Simulation summary

Q: What does MACE-MPA-0 (machine-learned potential) give for tetragonal CdPb₆Se₇ in I4/mmm, no. 139 ((110) plane strained biaxially by +0.5%)?
A: The energy relative to the unstrained cell is 0.457 meV/atom and the mean in-plane stress, positive in tension is 0.494 GPa.

Q: What does DFT-PBEsol give for BaTa2O6 in P-31m (+0.8% biaxial strain in the (0001) plane)?
A: The energy relative to the unstrained cell is 1.601 meV/atom and the mean in-plane stress, positive in tension is 2.226 GPa.

Task: estimate the DFT-PBEsol result for chalcostibite CuS₂Sb (+1% uniaxial strain parallel to [001]).
Answer: energy relative to the unstrained cell 0.439 meV/atom and uniaxial stress, positive in tension 0.697 GPa

Task: estimate the DFT-PBEsol result for cubic CaF₂ in Fm3̄m, no. 225 (+0.75% uniaxial strain parallel to [110]).
Answer: energy relative to the unstrained cell 0.224 meV/atom and uniaxial stress, positive in tension 0.720 GPa

Q: What does DFT (LDA) give for CuAu-type CuInS₂ ((001) plane strained biaxially by -0.5%)?
A: The energy relative to the unstrained cell is 0.273 meV/atom and the mean in-plane stress, positive in tension is -0.431 GPa.

Task: estimate the GFN1-xTB (tight binding) result for SC16 AsGa ((111) plane strained biaxially by +1.5%).
Answer: energy relative to the unstrained cell 3.099 meV/atom and mean in-plane stress, positive in tension 1.460 GPa

Task: estimate the MACE-MPA-0 (machine-learned potential) result for orthorhombic CuLa₂Pt in Amm2, no. 38 (under biaxial strain of -3.6% in the (100) plane, other dimensions fixed).
Answer: energy relative to the unstrained cell 25.12 meV/atom and mean in-plane stress, positive in tension -4.824 GPa

Q: What does MACE-MPA-0 (machine-learned potential) give for B1 PbS (+1% uniaxial strain parallel to [110])?
A: The energy relative to the unstrained cell is 0.434 meV/atom and the uniaxial stress, positive in tension is 0.513 GPa.

Task: estimate the EAM (force field) result for orthorhombic AlPt₄Ti in Cmmm, no. 65 ((001) plane strained biaxially by +3%) (remark: doubtful: it relaxed to a cell whose proportions differ from the given one's by over 8%).
Answer: energy relative to the unstrained cell 10.98 meV/atom and mean in-plane stress, positive in tension 3.322 GPa

Q: What does DFT-r2SCAN give for tetragonal TaTe₄ in P4/mcc, no. 124 ([110]–[001] shear strain: +2.25%)?
A: The energy relative to the unstrained cell is 0.689 meV/atom and the shear stress is 0.320 GPa.

Q: What does SevenNet-l3i5+D3(BJ) (machine-learned potential) give for RbK3Zn2As2H2 in Pm (-2.4% uniaxial strain along [001])?
A: The energy relative to the unstrained cell is 0.376 meV/atom and the uniaxial stress, positive in tension is -0.190 GPa.

Task: estimate the r2SCAN+D3(BJ) result for RbTlCuAuI4 in C2 (+0.5% uniaxial strain along [100]).
Answer: energy relative to the unstrained cell 0.082 meV/atom and uniaxial stress, positive in tension 0.132 GPa

Q: What does DFT-r2SCAN give for rhombohedral SSeSn₄Te₂ in R3m, no. 160 (under biaxial strain of +3.6% in the (112̄0) plane, other dimensions fixed) (remark: doubtful: the cells may differ in a second way, such as a distortion that only some of them made, so their differences needn't come from the stated change)?
A: The energy relative to the unstrained cell is 15.84 meV/atom.

Q: What does DFT-r2SCAN give for BaSi2 in P4332 (+1% uniaxial strain along [001])?
A: The energy relative to the unstrained cell is 0.568 meV/atom and the uniaxial stress, positive in tension is 0.707 GPa.

Task: estimate the r2SCAN+rVV10 result for tetragonal Hg₂STe in P4̄m2, no. 115 ((001) plane strained biaxially by +2%).
Answer: energy relative to the unstrained cell 2.665 meV/atom and mean in-plane stress, positive in tension 0.695 GPa

Task: estimate the SevenNet-l3i5 (machine-learned potential) result for In5NP3As in Imm2 (-2% uniaxial strain along [100]).
Answer: energy relative to the unstrained cell 2.536 meV/atom and uniaxial stress, positive in tension -1.643 GPa

Q: What does SOGGA give for skutterudite IrSb₃ (under biaxial strain of -2.4% in the (111) plane, other dimensions fixed)?
A: The energy relative to the unstrained cell is 25.41 meV/atom and the mean in-plane stress, positive in tension is -7.258 GPa.

Task: estimate the EAM (force field) result for AgAl4 in R-3m (-1% uniaxial strain along [11-20]).
Answer: energy relative to the unstrained cell 0.451 meV/atom and uniaxial stress, positive in tension -0.893 GPa

Q: What does DFT-r2SCAN give for hexagonal AlCuS₂ in P6₃/mmc, no. 194 (-1.2% uniaxial strain parallel to [112̄0])?
A: The energy relative to the unstrained cell is 0.943 meV/atom and the uniaxial stress, positive in tension is -1.375 GPa.

Q: What does r2SCAN+D3(BJ) give for tetragonal Mg₂N₄SiSn in I4̄2m, no. 121 (-3% uniaxial strain parallel to [100])?
A: The energy relative to the unstrained cell is 3.617 meV/atom and the uniaxial stress, positive in tension is -3.044 GPa.

Task: estimate the PET-OMat-S (machine-learned potential) result for LiScAlBiO6 in R3 (+3% uniaxial strain along [1-100]).
Answer: energy relative to the unstrained cell 5.062 meV/atom and uniaxial stress, positive in tension 4.702 GPa

Task: estimate the DFT-r2SCAN result for tetragonal CsI₂Li in P4/nmm, no. 129 (+3% axial strain along [001] at fixed cross-section).
Answer: energy relative to the unstrained cell 2.571 meV/atom and uniaxial stress, positive in tension 0.615 GPa

Task: estimate the vdW-DF3-opt1 result for hexagonal TeZn in P6₃mc, no. 186 ((101̄0) plane strained biaxially by +2.4%).
Answer: energy relative to the unstrained cell 7.909 meV/atom and mean in-plane stress, positive in tension 2.126 GPa

Task: estimate the Tersoff (force field) result for tetragonal BeO in P4₂/mnm, no. 136 ((100) plane strained biaxially by -1.2%).
Answer: energy relative to the unstrained cell 3.486 meV/atom and mean in-plane stress, positive in tension -5.948 GPa

Q: What does DFT-r2SCAN give for cubic Si in Ia3̄, no. 206 (+2.4% axial strain along [111] at fixed cross-section)?
A: The energy relative to the unstrained cell is 6.138 meV/atom and the uniaxial stress, positive in tension is 4.434 GPa.

Task: estimate the MACE-MPA-0 (machine-learned potential) result for monoclinic O₈Sc₄Ti in C2/m, no. 12 ((010) plane strained biaxially by -1.5%).
Answer: energy relative to the unstrained cell 4.133 meV/atom and mean in-plane stress, positive in tension -3.514 GPa

Q: What does PET-OMat-S (machine-learned potential) give for trigonal GaGeP in P3m1, no. 156 ([0001]–[112̄0] shear strain: +3%)?
A: The energy relative to the unstrained cell is 2.541 meV/atom and the shear stress is 1.236 GPa.

Q: What does DFT-PBEsol give for tetragonal Ge₃Si₂Sn in I4̄m2, no. 119 (+2% axial strain along [001] at fixed cross-section)?
A: The energy relative to the unstrained cell is 3.341 meV/atom and the uniaxial stress, positive in tension is 2.280 GPa.

Task: estimate the PET-OMAD-S+D3(BJ) (machine-learned potential) result for γ-BrH₄N in P4/nmm, no. 129 (-0.75% uniaxial strain parallel to [100]).
Answer: energy relative to the unstrained cell 0.039 meV/atom and uniaxial stress, positive in tension -0.183 GPa

Task: estimate the PET-OMat-S (machine-learned potential) result for orthorhombic Cu₃Ni₃Sn₂ in Fmmm, no. 69 ((100) plane strained biaxially by +3%).
Answer: energy relative to the unstrained cell 7.234 meV/atom and mean in-plane stress, positive in tension 2.818 GPa

Task: estimate the CHGNet 0.3.0+D3(BJ) (machine-learned potential) result for monoclinic Br₂ClHRb₄ in P2/m, no. 10 (-1% uniaxial strain parallel to [001]).
Answer: energy relative to the unstrained cell 0.149 meV/atom and uniaxial stress, positive in tension -0.128 GPa

Task: estimate the MACE-MPA-0 (machine-learned potential) result for Bi2O2Te in I4/mmm (+1.6% biaxial strain in the (110) plane, other dimensions held).
Answer: energy relative to the unstrained cell 6.171 meV/atom and mean in-plane stress, positive in tension 2.847 GPa